Q: What does DFT-r2SCAN give for Cu2ZnSnO4 (C2/m) (remark: doubtful: two programs disagree under PBEsol)?
A: The orientation-averaged phonon thermal conductivity at 300 K is 11.59 W/(m·K) and the lattice thermal conductivity (κxx + κyy + κzz)/3 at 300 K with one isotope per element is 11.81 W/(m·K).

Q: What does DFT-HSE06 give for orthorhombic V4NiGa (Cmmm) (on the lattice of V4AuGa)?
A: The DOS near EF (about ±0.2 eV) is 0.861 states/eV per atom.